Computed values

* tetragonal ordered ScHf0.5Zr2.5 (I4mm, No. 107): r2SCAN fractional change in magnetic moment per fractional change in volume 5.29, bulk modulus of elasticity 79.0 GPa
* monoclinic RuBiO4 (P21/c, No. 14), 99Ru Mössbauer spectrum: r2SCAN isomeric shift of ruthenium referred to Ru metal -0.01 mm/s, Ru quadrupole coupling constant 0.30 mm/s, principal component of the electric field gradient at the ruthenium site 3.93 ×10²¹ V/m², ruthenium electric field gradient (EFG) asymmetry parameter 0.79
* tetragonal Hg2GeS4 (I-42m, No. 121): r2SCAN+rVV10 Hg 5d orbital occupancy per atom 9.9, mercury 5d band centre (filled states only, valence band top at zero) -6.09 eV, Ge 4s orbital occupancy per atom 1.2, germanium 4s band centre (filled states only, valence band top at zero) -10.16 eV, Ge 4p orbital occupancy per atom 2.2, S 3p orbital occupancy per atom 4.8
* BaLaAgS3 (Pnma): r2SCAN+rVV10 electron effective mass 0.83 m_e
* hexagonal TiYSi3 (P63/mmc, No. 194): r2SCAN C_abs/V of a small sphere in water (400–700 nm) 11 μm²/μm³, C_abs/V of a small sphere in water (700–1350 nm) 4.8 μm²/μm³
* orthorhombic Lu2BaSe4 (Pnma, No. 62): r2SCAN+rVV10 shifted to the HSE06 gap refractive index na at 589 nm 2.62, refractive index along the b axis at 589 nm 2.70, refractive index along the c axis at 589 nm 2.67
* scheelite NbLaO4: r2SCAN density of states effective mass for electrons 10 m_e, NC (300 K) 8.1e+20 cm^-3, energy separation between the two lowest conduction bands 0.00 eV, effective hole mass 3.3 m_e, effective hole mass for density of states calculations 11 m_e, effective density of states at the valence band edge at 300 K 9.6e+20 cm^-3
* orthorhombic Sn2CaO4 (Imma, No. 74): GW (G0W0 from r2SCAN) computed band gap 3.00 eV
* BaRh2Ga9 (P6/mmm): r2SCAN imaginary part of the dielectric constant due to interband transitions at 3 eV 15, imaginary part of the dielectric constant due to interband transitions at 5 eV 7.7
* monoclinic Sc4SbTeSe2 (P2/m, No. 10): r2SCAN imaginary part of the dielectric constant due to interband transitions at 3 eV 8.6, imaginary part of the dielectric constant due to interband transitions at 5 eV 7.6
* monoclinic GaPtZr2 (P21/m, No. 11): r2SCAN imaginary part of the dielectric constant due to interband transitions at 3 eV 11, imaginary part of the dielectric constant due to interband transitions at 5 eV 10
* orthorhombic AuAgSr4N2 (Amm2, No. 38): r2SCAN elastic constant C11 95.7 GPa, elastic constant C12 26.3 GPa, elastic constant C13 33.2 GPa, elastic constant C22 84.8 GPa, elastic constant C23 25.2 GPa, elastic constant C33 82.1 GPa